Ru2CuAl6 (C2/m), uniaxially strained by +2.4% along [100]
functional: SCAN
DOS within ~0.2 eV of EF: 0.200 states/eV per atom

antiperovskite Sc3InN, uniaxially strained by +0.5% along [001]
functional: vdW-DF-cx
DOS within ~0.2 eV of EF: 0.471 states/eV per atom
strain energy per atom: 0.301 meV atom⁻¹
uniaxial stress (tension positive): 1.070 GPa

V5Cu (P4/mmm), using the Nb5Cu cell parameters
functional: r²SCAN
DOS within ~0.2 eV of EF: 1.579 states/eV per atom

BaAu (Pnma)
functional: r²SCAN
DOS within ~0.2 eV of EF: 0.628 states/eV per atom

LaMn2Sn2 (I4/mmm)
functional: r²SCAN
DOS within ~0.2 eV of EF: 0.592 states/eV per atom
max. atomic spin moment ms: 3.978 Bohr magnetons

HfV2N (Cmc2_1)
functional: r²SCAN
DOS within ~0.2 eV of EF: 0.754 states/eV per atom

ZrPd2Sb (P6_3/mmc), using the ZrNi2Sb cell parameters
functional: AM05
DOS within ~0.2 eV of EF: 0.536 states/eV per atom

Ti2Cu3 (P4/nmm), +3.38% shear, axes [100] and [001]
functional: GGA-PBEsol
DOS within ~0.2 eV of EF: 0.486 states/eV per atom
spin polarization near the Fermi level: -4.48 %
max. atomic spin moment ms: 0.236 Bohr magnetons
strain energy per atom: 4.251 meV atom⁻¹
shear stress τ: 3.018 GPa